Calculated properties

Q: What does r2SCAN+D3(BJ) give for Y6Au5Sn in Cmmm?
A: The density of states within about 0.4 eV of the Fermi level is 0.609 states/eV per atom.

Q: What does r2SCAN+SOC give for a neutral Lu interstitial in Lu4Rh7Ge6 in Im-3m (34-atom cell)?
A: The density of states within about 0.4 eV of the Fermi level is 0.334 states/eV per atom.

Q: What does HSEsol give for a Zn_Mo center (site 1 of 2) in MoN in P6_3/mmc (6.25% Zn substitution)?
A: The density of states within about 0.4 eV of the Fermi level is 0.266 states/eV per atom.

Q: What does WC give for a vanadium atom occupying a Mo lattice site in C2MoTi in R-3m (1 of 7 replaced)?
A: The density of states within about 0.4 eV of the Fermi level is 0.363 states/eV per atom.